DFT results

| formula | system | method | remark | initial-state O 1s binding-energy shift (relative to its element's mean in the defect-free film) [eV] | initial-state O 1s binding-energy shift (relative to the same atom without the defect) [eV] |
|---|---|---|---|---|---|
| amorphous InGaZnO4 | O atom (bonded to 2 In, 1 Ga and 1 Zn; 2.91 Å from the defect) at interstitial H (charge -1; as H on metal; nearest metals Zn at 1.7 Å, In at 2.1 Å, Zn at 2.9 Å, Ga at 3.0 Å and In at 3.2 Å) | DFT-r2SCAN | not checked against measurements; a learned potential made the glass; usually not the lowest form at this charge; includes a lasting rearrangement of the glass; without the cell's charged background, about 0.2 eV higher per unit of positive charge; with the core hole its sign may differ | -0.08 | 0.20 |